bismuth sulfide (space group R-3m, rhombohedral), at 2 GPa; LAK; density of states within about 0.2 eV of the Fermi level: 0.129 states/eV per atom
Cs2Cu2CrTe4 (space group C2/m, monoclinic); DFT-LDA (remark: doubtful: it includes the strain energy of another functional's geometry); energy of formation: -0.41 eV/atom
CaZrSeO6 (space group P312); r2SCAN meta-GGA (remark: doubtful); hole mass (harmonic mean over directions): 5.715 m_e
MgBePbGeAs4 (space group C2, monoclinic); DFT (PBEsol); energy of formation: -0.09 eV/atom
TaCo3 (space group I4/mmm, tetragonal); DFT (PBEsol); bulk modulus: 271 GPa
BeCd3TeSe3 (space group R3m, rhombohedral); HSE06 hybrid DFT; lattice constant a: 8.440 Å; lattice constant c: 10.49 Å; density: 5.471 g/cm³; mean distance to the nearest neighbour: 2.443 Å
FePt2Ni (space group P2/m, monoclinic); SevenNet-l3i5 (machine-learned potential); lowest optical phonon at the zone centre (negative if imaginary): -33.96 cm⁻¹
Na4SnPb3Br12 (space group I4/m, tetragonal); HSE06 hybrid DFT; density: 4.001 g/cm³; mean distance to the nearest neighbour: 3.036 Å; lattice constant a: 11.31 Å; lattice constant c: 11.61 Å; mean distance from the Na site to its 8 nearest neighbours: 3.711 Å
TiPt2S3Se3 (space group P3m1, trigonal), +0.8% biaxial strain in the (0001) plane; HSE06+D3; theoretical smallest direct gap: 0.879 eV; energy relative to the unstrained cell: 1.488 meV/atom; mean in-plane stress, positive in tension: 1.446 GPa
MgVRh4Ga2 (space group P4/mmm, tetragonal); DFT (PBEsol); energy of formation: -0.62 eV/atom
ordered Ag2HgSnSe0.5S1.5Te2 (space group Cm, monoclinic); DFT (PBEsol); lattice constant a: 12.20 Å; lattice constant b: 8.823 Å; lattice constant c: 8.508 Å; density: 6.367 g/cm³; mean distance to the nearest neighbour: 2.571 Å; β of the conventional cell: 90.03 °
Ga2Al3AsSb4 (space group Cm), -1% uniaxial strain along [010]; PET-OMat-S (machine-learned potential); energy relative to the unstrained cell: 0.721 meV/atom; uniaxial stress, positive in tension: -0.790 GPa